DFT results

monoclinic NaO3RbSi (Pc) / GGA-PBEsol / maximum thickness-shear electromechanical coupling coefficient k² 20.5 % / largest thin-film transverse piezoelectric coefficient e31,f 0.73 C/m2 / highest thin-film figure of merit for energy harvesting (e31,f²/ε) 7.0 GPa
trigonal AsGa3O14Si2Sr3 (P321) / GGA-PBEsol / maximum thickness-shear electromechanical coupling coefficient k² 4.9 % / largest thin-film transverse piezoelectric coefficient e31,f 0.70 C/m2 / highest thin-film figure of merit for energy harvesting (e31,f²/ε) 4.8 GPa
tetragonal AlNaO4Si (I-4) / GGA-PBEsol / maximum thickness-shear electromechanical coupling coefficient k² 16.4 % / largest thin-film transverse piezoelectric coefficient e31,f 0.92 C/m2 / highest thin-film figure of merit for energy harvesting (e31,f²/ε) 12.8 GPa